Simulation summary

MoF3 [R-3c] | Boltzmann equation in r2SCAN | share of the lattice thermal conductivity that is tunnelling between modes at 300 K by the Boltzmann equation in r2SCAN 5.49 % | mean width of the phonons, as a share of their frequency, at 300 K by the Boltzmann equation in r2SCAN 2.65 %
monoclinic ZrSc$_5$N$_4$ [#12] | Meep, on r2SCAN | wire-grid extinction ratio at 248 nm 27.1 dB | wire-grid transmittance at 248 nm 47 %